Calculated properties

At the r²SCAN with spin–orbit coupling level, orthorhombic AuTe2I [Pmma, no. 51] (remark: The undoped crystal's own electrons and holes change the coefficient by 10 μV/K or more up to 10²⁰ per cm³ at 300 K, up to 10²⁰ at 600 K and up to 10²⁰ at 900 K, and the second set's often at heavier doping and lower temperature too. Those values hang on the overlap, and on giving electrons and holes the same relaxation time. r2SCAN can close a real gap. HSE06 gives these bands no gap) shows an undoped Seebeck coefficient α at 300 K (scattering rate ∝ DOS) of 39 μV K⁻¹, an undoped Seebeck coefficient α at 600 K (scattering rate ∝ DOS) of 49 μV K⁻¹ and an undoped Seebeck coefficient α at 900 K (scattering rate ∝ DOS) of 46 μV K⁻¹.
According to r²SCAN+U+rVV10 and HSE06, V2OF7 [Cm] (remark: signs depend on the cell's orientation) has a piezoelectric coefficient e11 of -0.33 C m⁻², a piezoelectric coefficient e12 of 0.02 C m⁻², a piezoelectric coefficient e13 of -0.33 C m⁻², a piezoelectric coefficient e15 of 0.46 C m⁻², a piezoelectric coefficient e24 of 0.02 C m⁻² and a piezoelectric coefficient e26 of 0.01 C m⁻².
At the HSE06 with spin–orbit coupling level, Bi3O2S3 [I4/mmm] shows an intrinsic σ/τ at 300 K of 0.0062 ×10¹⁸ per Ω m s, an intrinsic σ/τ at 600 K of 0.46 ×10¹⁸ per Ω m s and an intrinsic σ/τ at 900 K of 2.3 ×10¹⁸ per Ω m s.
According to HSE06 with spin–orbit coupling, p-type carriers in tetragonal Tl2HgSiSe4 [I-42m, no. 121] has a thermopower at 600 K for a doping level of 1e+18 cm⁻³ of 570 μV K⁻¹, a thermopower at 600 K for a doping level of 1e+19 cm⁻³ of 372 μV K⁻¹, a thermopower at 600 K for a doping level of 1e+20 cm⁻³ of 180 μV K⁻¹ and a thermopower at 600 K for a doping level of 1e+21 cm⁻³ of 55 μV K⁻¹.
According to r²SCAN, BaCa6O(AsO4)4 [R-3m] (remark: has imaginary modes) has a min. phonon freq. (imag. as negative) of -81 cm^-1, an upper limit of the phonon spectrum of 920 cm^-1 and a highest zone-centre LO frequency of 920 cm^-1.
According to r²SCAN, monoclinic SrCaLaBiO6 [Pc, no. 7] (at 300 kelvin) has a median phonon mean free path for heat conduction of 41 nm, a median vg of heat-carrying phonons of 2.8 km s⁻¹ and a κ-weighted median phonon relaxation time of 12 ps.
According to r²SCAN+rVV10, monoclinic BSF [P2_1/m, no. 11] (at 300 kelvin) has a median phonon mean free path for heat conduction of 11 nm, a median vg of heat-carrying phonons of 3.9 km s⁻¹ and a κ-weighted median phonon relaxation time of 2.6 ps.
At the r²SCAN with spin–orbit coupling level, conduction-band electrons in rhombohedral K2Zr(BO3)2 [R-3m, no. 166] shows a thermopower at 900 K for a doping level of 1e+18 cm⁻³ of -663 μV K⁻¹, a thermopower at 900 K for a doping level of 1e+19 cm⁻³ of -465 μV K⁻¹, a thermopower at 900 K for a doping level of 1e+20 cm⁻³ of -272 μV K⁻¹ and a thermopower at 900 K for a doping level of 1e+21 cm⁻³ of -106 μV K⁻¹.
At the r²SCAN+rVV10 and r²SCAN level, BaSnS2 [Pm] (remark: signs depend on the cell's orientation) shows a d11 of 10.0 pC/N, a d12 of -5.4 pC/N, a d13 of -2.2 pC/N, a d15 of -1.4 pC/N, a d24 of -10.1 pC/N and a d26 of 8.5 pC/N.
According to r²SCAN, tetragonal Pd5ZnSe [P4/mmm, no. 123] has a ħΩ_p of 3.0 eV, a Fermi-surface rms of the electron group velocity of 0.48 ×10⁶ m/s, an Allen–Dynes logarithmically averaged phonon energy of 10 meV, a coupling-weighted RMS phonon energy of 13 meV, a λ⟨ω²⟩ of 34 meV² and a phonon energy at which the cumulative electron-phonon coupling λ(ω) reaches half its total of 9.4 meV.
According to r²SCAN+rVV10, monoclinic Ag2CdSnTe3S [Cm, no. 8] (remark: without LO-TO splitting) has a highest Γ-point phonon frequency of 301 cm^-1.
At the HSE06 with spin–orbit coupling level, p-type carriers in monoclinic Sn5O6 [P2_1/c, no. 14] shows a thermopower at 900 K for a doping level of 1e+18 cm⁻³ of 708 μV K⁻¹, a thermopower at 900 K for a doping level of 1e+19 cm⁻³ of 510 μV K⁻¹, a thermopower at 900 K for a doping level of 1e+20 cm⁻³ of 313 μV K⁻¹ and a thermopower at 900 K for a doping level of 1e+21 cm⁻³ of 126 μV K⁻¹.